Computed values

| compound | space group | system | method | M_tot per cell [μB] | largest local magnetic moment (spin contribution) [μB] |
|---|---|---|---|---|---|
| tetragonal Ca2H2ClBr | P4mm | sulfur-for-chlorine substitution, 1 in 4 | r2SCAN | 1 | 0.387 |